Computed values

N2 W1 Zn1 (P63mc) was studied in r²SCAN, where its modulus of rigidity equals 133 GPa and its Young modulus equals 343 GPa.
Within r²SCAN+rVV10, bixbyite diindium trioxide (Ia-3) is found to have an equilibrium crystal shape (ECS) elongation of 1, a particle flatness (Wulff model) of 1, an average surface energy γ_avg of the Wulff particle of 1.21 J/m^2, a nanoparticle formation energy (size 5 nm) of -1.772 eV atom⁻¹ and an ECS sphericity of 0.86.
Cu4 Ge1 O6 (C2) was studied in r²SCAN+U+rVV10, where its energy barrier for interlayer sliding equals 2.88 meV Å⁻² and its interlayer sliding barrier (at the harder gap if there are two) equals 2.88 meV Å⁻².
Within r²SCAN, Au1 C8 Hg1 K2 (P-6m2) is found to have a ρ of 4.56 g cm⁻³, a cohesive energy Ec of 5.67 eV atom⁻¹ and a total DOS at the Fermi energy of 0.262 per eV per atom.
Cd5 Hg1 Li12 S12 (C2) was studied in HSE, where its computed bandgap energy equals 2.6 eV.
Within a search for surface states (r²SCAN), InPO4 (Pnma) (remark: may differ on a face or cut of like energy) is found to have a computed part of the energy gap Eg taken up by surface states of 0.45 eV, a computed band gap narrowing due to occupied surface states of 0.45 eV and a computed band gap narrowing due to unoccupied surface states of 0.00 eV.
Within HSE, Al10Si2O19 (Pm) is found to have a computed bandgap energy of 5.8 eV.
Within r²SCAN, O4 Pa1 Sm1 (Fd-3m) is found to have an enthalpy of formation of -4.0 eV atom⁻¹.
Br3 Cd2 Li3 Mg1 Te3 (Pmn21) was studied in evGW0, where its computed bandgap energy equals 3.0 eV.
Na2PdPtCuAg (P21/m) was studied in r²SCAN, where its modulus of rigidity equals 34 GPa and its Young modulus equals 90 GPa.
Within r²SCAN, Al1 Cu1 Li1 (P-3m1) is found to have a B0 of 81 GPa.
Co2GaAl (Fm-3m) was studied in r²SCAN, where its enthalpy of formation equals -0.4 eV atom⁻¹.
Ag2 Cd1 S2 Se2 Sn1 (Pc) was studied in r²SCAN+rVV10, where its mean atomic volume equals 26 Å^3/atom.
SrIr2O6 (P-31m) was studied in r²SCAN, where its enthalpy of formation equals -1.4 eV atom⁻¹.
Within r²SCAN, K2 O4 Zr1 (C2/c) is found to have an enthalpy of formation of -2.3 eV atom⁻¹.
Mn6Fe4Ge3Si3 (P-62m) was studied in r²SCAN, where its ρ equals 6.88 g cm⁻³, its cohesive energy Ec equals 4.22 eV atom⁻¹ and its total DOS at the Fermi energy equals 0.529 per eV per atom.
Within r²SCAN+rVV10, Bi1 I1 Sr2 (C2/c) is found to have a mean atomic volume of 40 Å^3/atom.
Within r²SCAN+U, NiSc2HfO6 (R3) (remark: the magnetic order is undecided) is found to have a magnetization M of 0.2 Bohr magnetons per atom.
Al3 Co4 Zn1 (Im-3m) was studied in r²SCAN, where its ρ equals 7.03 g cm⁻³, its energy relative to competing phases equals 50 meV atom⁻¹, its cohesive energy Ec equals 4.26 eV atom⁻¹ and its total DOS at the Fermi energy equals 0.25 per eV per atom.
Within HSEsol, Mg6Cd2InSe9 (P1) is found to have a computed electronic band gap Eg with SOC included of 0.96 eV, a ρ of 4.12 g cm⁻³ and an energy relative to competing phases of 74 meV atom⁻¹.
SrFeSi4O10 (P4/ncc) was studied in r²SCAN+U, where its mean atomic volume equals 14 Å^3/atom.
The (101) surface of B1 C1 Re1 Sm2 (Pnma) was studied in r²SCAN, where its electron work function equals 3.1 eV.
CsSc4SiO2Te2 (P4/mmm) was studied in r²SCAN, where its ρ equals 4.46 g cm⁻³, its energy relative to competing phases equals 79 meV atom⁻¹, its cohesive energy Ec equals 5.17 eV atom⁻¹ and its total DOS at the Fermi energy equals 0.27 per eV per atom.
The (11-20) surface of Cd12Zn3InNTe15 (R3m) was studied in r²SCAN, where its surface formation energy equals 0.3 J/m^2.